Q: What does PBEsol give for CaIrPtSi2 [I-4m2]?
A: The density of electronic states g(E) within roughly 0.2 eV on either side of the Fermi level is 0.357 states/eV per atom, the Voigt–Reuss–Hill shear modulus is 85.64 GPa, the VRH Young's modulus is 216.0 GPa, the elastic constant C11 is 248.9 GPa, the elastic constant C12 is 107.8 GPa and the elastic constant C13 is 99.40 GPa.

Task: estimate the PBEsol result for Au5In [C2/m].
Answer: density of electronic states g(E) within roughly 0.2 eV on either side of the Fermi level 0.300 states/eV per atom, Voigt–Reuss–Hill shear modulus 18.27 GPa, VRH Young's modulus 52.71 GPa, Poisson's ratio (Voigt–Reuss–Hill average) 0.442, aggregate compressional wave velocity V_P 3.196 km s⁻¹ and polycrystalline shear wave velocity 1.028 km s⁻¹